Calculated properties

* CaPd₂Pt (#123): r2SCAN meta-GGA density ρ 10.95 g cm⁻³, ⟨d_NN⟩ 2.867 Å, unit-cell edge length a 4.136 Å, unit-cell parameter c 3.973 Å, average of the 12 shortest interatomic distances from the Ca site 2.886 Å
* PbS₄Sr₃ (#123): r2SCAN meta-GGA formation energy per atom -2.02 eV per atom
* Be₂SSe₄Zn₃ (#160): MACE-MPA-0 (machine-learned potential) formation energy per atom -0.72 eV per atom
* Au₂CCoMg (#123): SevenNet-l3i5 (machine-learned potential) cell volume per atom 14.3 Å³ per atom